{"formula": "decomposition of adsorbed SiN(C(CH3)(NCH3))(CH3) to adsorbed Me-amd and an adsorbed silicon atom on Ru(10-15)", "case": "Me-amd: N,N'-dimethylacetamidinate", "xc": "optB88-vdW//rev-vdW-DF2", "remark": "not checked against measurements", "reaction energy relative to isolated adsorbed species, without coadsorbate interactions [eV]": -0.45}
{"formula": "surface reaction Al(N(CH3)2)_ad → Al_ad + N(CH3)2_ad on the (111) facet of Mo", "xc": "optB88-vdW//rev-vdW-DF2", "remark": "this method puts whole depositions too far uphill", "reaction energy relative to isolated adsorbed species, without coadsorbate interactions [eV]": -0.03}
{"formula": "methylated amorphous SiO2 with 2.8 Si-CH3/nm² and 1.4 OH/nm² (model of SiOCH)", "case": "reaction OH* + MeSO3H → O3SMe* + H2O (MeSO3H = methanesulfonic acid), surface cell area 1.45 nm²", "xc": "r²SCAN+rVV10", "remark": "not checked against measurements; one patch of a glass that a learned potential made; the slab may have a lower form", "energy change of reaction from isolated reactants to adsorbed products [eV]": -0.64, "energy of the separated products relative to the separated reactants [eV]": -0.25, "product desorption energy [eV]": 0.39}